- In2VCl2F2 (C2/m): r2SCAN+U+rVV10 d_NN(V–F) 2.08 angstrom, d_NN(In–F) 2.45 angstrom, d_NN(V–Cl) 2.49 angstrom
- Rb2CaCdP2 (Ibam): r2SCAN+rVV10 d_NN(Cd–P) 2.74 angstrom, d_NN(Ca–P) 2.84 angstrom, d_NN(Rb–P) 3.41 angstrom